Simulation summary

Sb2B2P3As (space group P3m1, #156)
functional: DFT (PBEsol)
calculated band-gap energy: 0.00 eV

RuIn3 (space group P42/mnm, #136)
functional: r²SCANh
calculated band-gap energy: 0.74 eV